Calculated properties

Task: estimate the PET-MAD-S 1.6 (machine-learned potential) result for tetragonal Y$_3$AuCu$_2$ intermetallic (P4/mmm, tetragonal).
Answer: Voigt–Reuss–Hill shear modulus 32.27 GPa, Hill-averaged Young's modulus 84.52 GPa, C11 117.6 GPa, C12 51.34 GPa, C13 52.90 GPa and C33 116.5 GPa

Task: estimate the r2SCAN+SOC result for Hf3O (R-3c).
Answer: V/N 17 A^3/atom

Q: What does LDA give for trigonal ZrLuSbO$_6$ (P312, trigonal)?
A: The conduction-band effective mass is 0.45 m_e.

Q: What does r2SCAN+rVV10 give for tetragonal thallium copper selenide (TlCuSe) (P4/nmm, tetragonal)?
A: The ΔE$_f$ is -0.3 eV atom⁻¹.
In the lab, it shows a formation enthalpy of -81.37 kJ/mol, or -0.2811 eV/atom (298 K, EMF).

Task: estimate the PET-MAD-S 1.6 (machine-learned potential) result for tetragonal barium radium lead fluoride (BaRaPb$_2$F$_8$) (P4/mmm, tetragonal).
Answer: V/N 19 A^3/atom

Q: What does r2SCAN+D3(BJ)-ATM give for Rb3Li2I5 (Immm)?
A: The reciprocal of the direction-averaged inverse hole effective mass is 0.941 m_e.

Q: What does GGA-PBEsol give for tetragonal ordered Si$_{0.1}$Ge$_{0.9}$ (I$\bar{4}$m2, tetragonal) (+0.8% uniaxial deformation along [110])?
A: The V/N is 23 A^3/atom.

Q: What does GGA-PBEsol give for monoclinic Sr$_6$Se$_3$TeS$_2$ (C2/m, monoclinic)?
A: The reciprocal of the direction-averaged inverse hole effective mass is 0.461 m_e, the Voigt–Reuss–Hill shear modulus is 28.98 GPa, the Hill-averaged Young's modulus is 71.64 GPa, the Voigt-Reuss-Hill Poisson ratio ν$_{VRH}$ is 0.236 and the polycrystalline P-wave velocity is 4.346 km/s.